First-principles data

r²SCAN shifted to the HSE06 gap predicts that F6In2SnZn in R-3, #148 has a computed absorption edge offset above Eg of 0.25 eV, a threshold energy for direct absorption of 10 per micrometer of 2.94 eV, an α at 589 nm (direct transitions only) of 0.00 per μm and an ideal PCE at 0.5 μm absorber thickness (direct transitions only) of 5.1 %. r²SCAN+rVV10 shifted to the HSE06 gap predicts that MnSe3TlY in Cmcm, #63 has a computed absorption edge offset above Eg of 0.26 eV, a threshold energy for direct absorption of 10 per micrometer of 3.13 eV, an α at 589 nm (direct transitions only) of 0.00 per μm and an ideal PCE at 0.5 μm absorber thickness (direct transitions only) of 8.5 %. r²SCAN shifted to the HSE06 gap predicts that AsFeO3ScSr2 in P4/nmm, #129 has a computed absorption edge offset above Eg of 0.00 eV, a threshold energy for direct absorption of 10 per micrometer of 2.17 eV, an α at 589 nm (direct transitions only) of 5.2 per μm and an ideal PCE at 0.5 μm absorber thickness (direct transitions only) of 31.8 %. r²SCAN shifted to the HSE06 gap gives Ba2IrO6Ru in R-3m, #166 a computed absorption edge offset above Eg of 0.02 eV, a threshold energy for direct absorption of 10 per micrometer of 1.33 eV, an α at 589 nm (direct transitions only) of 40 per μm and an ideal PCE at 0.5 μm absorber thickness (direct transitions only) of 32.5 %. r²SCAN+rVV10 shifted to the HSE06 gap gives AgCsRbSb in Ama2, #40 a computed absorption edge offset above Eg of 0.27 eV, a threshold energy for direct absorption of 10 per micrometer of 2.35 eV, an α at 589 nm (direct transitions only) of 1.1 per μm and an ideal PCE at 0.5 μm absorber thickness (direct transitions only) of 20.9 %. r²SCAN+rVV10 shifted to the HSE06 gap predicts that Cs2SbTl in P2_1/m, #11 has a computed absorption edge offset above Eg of 0.06 eV, a threshold energy for direct absorption of 10 per micrometer of 1.58 eV, an α at 589 nm (direct transitions only) of 24 per μm and an ideal PCE at 0.5 μm absorber thickness (direct transitions only) of 25.0 %. r²SCAN shifted to the HSE06 gap gives BaCu2O4 in I41/a a computed absorption edge offset above Eg of 0.03 eV, a threshold energy for direct absorption of 10 per micrometer of 2.30 eV, an α at 589 nm (direct transitions only) of 0.00 per μm and an ideal PCE at 0.5 μm absorber thickness (direct transitions only) of 17.1 %. r²SCAN+rVV10 shifted to the HSE06 gap predicts that Cl8H2KNp in P-1, #2 has a computed absorption edge offset above Eg of 0.88 eV, a threshold energy for direct absorption of 10 per micrometer of 3.59 eV, an α at 589 nm (direct transitions only) of 0.00 per μm and an ideal PCE at 0.5 μm absorber thickness (direct transitions only) of 2.5 %. r²SCAN+rVV10 shifted to the HSE06 gap gives Cl6In2NaTl3 in C2/m, #12 a computed absorption edge offset above Eg of 0.04 eV, a threshold energy for direct absorption of 10 per micrometer of 2.89 eV, an α at 589 nm (direct transitions only) of 0.00 per μm and an ideal PCE at 0.5 μm absorber thickness (direct transitions only) of 14.6 %. r²SCAN+U shifted to the HSE06 gap gives Sr3Mn2O7 in I4/mmm a computed absorption edge offset above Eg of 0.25 eV, a threshold energy for direct absorption of 10 per micrometer of 2.69 eV, an α at 589 nm (direct transitions only) of 0.00 per μm and an ideal PCE at 0.5 μm absorber thickness (direct transitions only) of 12.1 %. r²SCAN shifted to the HSE06 gap gives Cu2GeO3 in Cc, #9 a computed absorption edge offset above Eg of 0.16 eV, a threshold energy for direct absorption of 10 per micrometer of 3.07 eV, an α at 589 nm (direct transitions only) of 4.9 per μm and an ideal PCE at 0.5 μm absorber thickness (direct transitions only) of 24.9 %. r²SCAN shifted to the HSE06 gap predicts that Hg5O4Cl2 in Ibam has a computed absorption edge offset above Eg of 0.88 eV, a threshold energy for direct absorption of 10 per micrometer of 3.06 eV, an α at 589 nm (direct transitions only) of 0.43 per μm and an ideal PCE at 0.5 μm absorber thickness (direct transitions only) of 12.3 %. r²SCAN shifted to the HSE06 gap predicts that Co2LiN3Sr2 in C2/c, #15 has a computed absorption edge offset above Eg of 0.11 eV, a threshold energy for direct absorption of 10 per micrometer of 2.27 eV, an α at 589 nm (direct transitions only) of 3.6 per μm and an ideal PCE at 0.5 μm absorber thickness (direct transitions only) of 20.6 %. r²SCAN+rVV10 shifted to the HSE06 gap gives RbRuS2 in C2/c, #15 a computed absorption edge offset above Eg of 0.17 eV, a threshold energy for direct absorption of 10 per micrometer of 1.19 eV and an ideal PCE at 0.5 μm absorber thickness (direct transitions only) of 26.8 %. r²SCAN+rVV10 shifted to the HSE06 gap gives C13H15N3O2 in P21/m a computed absorption edge offset above Eg of 1.49 eV, a threshold energy for direct absorption of 10 per micrometer of 4.68 eV, an α at 589 nm (direct transitions only) of 0.00 per μm and an ideal PCE at 0.5 μm absorber thickness (direct transitions only) of 0.8 %. r²SCAN+rVV10 shifted to the HSE06 gap gives AsAuNaRb in P2_1/m, #11 a computed absorption edge offset above Eg of 0.39 eV, a threshold energy for direct absorption of 10 per micrometer of 1.46 eV, an α at 589 nm (direct transitions only) of 18 per μm and an ideal PCE at 0.5 μm absorber thickness (direct transitions only) of 21.4 %. r²SCAN+rVV10 shifted to the HSE06 gap predicts that AsBa2BiCa2O in I4mm, #107 has a computed absorption edge offset above Eg of 0.02 eV, a threshold energy for direct absorption of 10 per micrometer of 2.54 eV, an α at 589 nm (direct transitions only) of 6.9 per μm and an ideal PCE at 0.5 μm absorber thickness (direct transitions only) of 28.4 %. r²SCAN shifted to the HSE06 gap gives ordered K1.5Na0.5ZnGe in Pm, #6 a computed absorption edge offset above Eg of 0.44 eV, a threshold energy for direct absorption of 10 per micrometer of 1.91 eV, an α at 589 nm (direct transitions only) of 29 per μm and an ideal PCE at 0.5 μm absorber thickness (direct transitions only) of 12.9 %. r²SCAN+rVV10 shifted to the HSE06 gap predicts that CsMoNaS4 in P2_1/m, #11 has a computed absorption edge offset above Eg of 0.34 eV, a threshold energy for direct absorption of 10 per micrometer of 2.59 eV, an α at 589 nm (direct transitions only) of 0.00 per μm and an ideal PCE at 0.5 μm absorber thickness (direct transitions only) of 11.0 %. r²SCAN shifted to the HSE06 gap predicts that O6Pb2PtPu in C2/m, #12 has a computed absorption edge offset above Eg of 0.09 eV, a threshold energy for direct absorption of 10 per micrometer of 1.74 eV, an α at 589 nm (direct transitions only) of 8.6 per μm and an ideal PCE at 0.5 μm absorber thickness (direct transitions only) of 29.7 %. r²SCAN+U+rVV10 shifted to the HSE06 gap gives Br6MnNa2 in P2_1/c, #14 a computed absorption edge offset above Eg of 0.17 eV, a threshold energy for direct absorption of 10 per micrometer of 1.37 eV, an α at 589 nm (direct transitions only) of 19 per μm and an ideal PCE at 0.5 μm absorber thickness (direct transitions only) of 27.7 %. r²SCAN+rVV10 shifted to the HSE06 gap gives Na2Te6UY2 in C2/m, #12 a computed absorption edge offset above Eg of 0.12 eV, a threshold energy for direct absorption of 10 per micrometer of 2.43 eV, an α at 589 nm (direct transitions only) of 0.17 per μm and an ideal PCE at 0.5 μm absorber thickness (direct transitions only) of 18.4 %. r²SCAN+rVV10 shifted to the HSE06 gap predicts that Rb2KSbSe4 in I-42m has a computed absorption edge offset above Eg of 0.35 eV, a threshold energy for direct absorption of 10 per micrometer of 3.07 eV, an α at 589 nm (direct transitions only) of 0.00 per μm and an ideal PCE at 0.5 μm absorber thickness (direct transitions only) of 6.0 %. r²SCAN+U shifted to the HSE06 gap predicts that La2ZnMoO6 in P-1 has a computed absorption edge offset above Eg of 0.07 eV, a threshold energy for direct absorption of 10 per micrometer of 3.97 eV, an α at 589 nm (direct transitions only) of 1.6 per μm and an ideal PCE at 0.5 μm absorber thickness (direct transitions only) of 9.6 %.